[HSE06 with spin–orbit coupling] Al0.5625Ga0.4375As0.625Sb0.375–InP heterointerface grown on InP(001): conduction band discontinuity ΔEc (positive if higher in InP) = -0.626 eV, valence band discontinuity ΔEv (positive if higher in Al0.5625Ga0.4375As0.625Sb0.375) = 0.579 eV, theoretical energy gap of Al0.5625Ga0.4375As0.625Sb0.375 = 1.43 eV, theoretical energy gap of InP = 1.38 eV
[r2SCAN+rVV10] BeS (100) on AlGaN2 (010) [wurtzite (10-10)]: work of interfacial separation = 1.87 J/m^2, shortest interatomic distance across the interface = 1.61 Å, dipole potential step across the interface = 0.388 eV
[r2SCAN+rVV10] Cu (111) on RbLaO2 (0001) (remark: this method failed a lab check: work of separation): work of interfacial separation = 0.427 J/m^2
[r2SCAN+rVV10] CaBr2 (100) on RuAl2 (101): work of interfacial separation = 0.347 J/m^2, shortest interatomic distance across the interface = 2.57 Å, dipole potential step across the interface = 0.888 eV